DFT results

Pb2CdO2Br2 (Cmc21, orthorhombic) / HSE06 / theoretical electronic band gap 3.50 eV
GaCrS2 (R-3m) / PBE / volume per atom 18.4 Å³/atom